First-principles data

PBEsol run on Si: silicon with 1 C, 2 N and 1 H added, and 1 Si removed, in charge state +1, structure acf3c5 finished: energy relative to the initial configuration = -2.19 eV